First-principles data

Formula & Space group & System & Functional & Shortest distance between the two Al atoms [Å] \\
\hline
Rh$_{3}$Al$_{2}$Pt$_{22}$ & #1 & two solute atoms far from each other & DFT-r2SCAN & 4.793 \\